ordered Mg₀.₈Zn₀.₂S (space group I4̄) was studied in r²SCAN, where its shear modulus equals 23 GPa and its Young's modulus equals 62 GPa.

Within r²SCAN, ZnRhSr₂ (space group R3m) is found to have a shear modulus of 10 GPa and a Young's modulus of 27 GPa.

SnLa₂As (space group Cmcm) was studied in r²SCAN+rVV10, where its shear modulus equals 35 GPa and its Young's modulus equals 89 GPa.

Within r²SCAN+rVV10, BiCaO₃ (space group R3) is found to have a shear modulus of 48 GPa and a Young's modulus of 125 GPa.